* tetragonal WS<sub>3</sub> (tungsten trisulphide) (space group P4/ncc, No. 130): PBEsol calculated E<sub>gap</sub> 0.93 eV